DFT results

## ThCr2Ge2 [I4/mmm]
DFT (r2SCAN) results
abs(m_spin) on Cr (SOC): 3.18 Bohr magnetons

## YZrPt6 [P4/mmm]
DFT (r2SCAN) results
calculated band gap Eg: 0.00 eV

## Hf2Ti3Cu2 [R3m]
DFT (r2SCAN) results
minimum titanium–copper bond distance d_min: 2.51 Å
minimum hafnium–copper bond distance d_min: 2.73 Å

## BaCuBSe3 [C2/m]
r²SCAN+rVV10 shifted to the HSE06 gap results
calculated E_onset − Eg: 0.00 eV
optical absorption edge at 10 μm⁻¹ (direct transitions only): 2.99 eV
direct absorption coefficient at 589 nm: 7.1 per μm
ideal solar cell efficiency for a 0.5 μm thick absorber with direct absorption only: 30.0 %